Compound  Space group  Functional  Mixing enthalpy (reference states: Ir and Cu, both in space group Fm-3m) [meV/atom]  Hill-averaged Poisson ratio  Aggregate compressional wave velocity V_P [km/s]  Transverse elastic wave velocity in the polycrystal [km/s]  Elastic Debye temperature θ_D [K]
cubic Cu3Ir  No. 221  PBEsol  128.2  0.363  4.816  2.233  325.9